Calculated properties

rhombohedral MgMnO3 in R-3, #148 / HSE06, on the structure from r²SCAN+U, of the electrons alone, at long wavelengths / birefringence Δn: 0.328 / refractive index (RI): 2.229
orthorhombic CaInO(BO3) in Pnma, #62 / r²SCAN, of the electrons alone, at long wavelengths / birefringence Δn: 0.047 / refractive index (RI): 1.812